At the DFT-PBEsol level, Ta3VO8 (I-42m) shows a net magnetization of 0.33 μB/atom. At the DFT-HSE06 level, CrMoN2 (P4/mmm) (remark: doubtful) shows a net magnetization of 0.27 μB/atom. At the r2SCAN-L level, HfFeRhIn (F-43m) (in the HfFeRhAl lattice) shows a net magnetization of 0.00 μB/atom. According to WC, Co3Mo2Al (P4/mmm) (in the Ti3Mo2Al lattice) has a net magnetization of 0.85 μB/atom.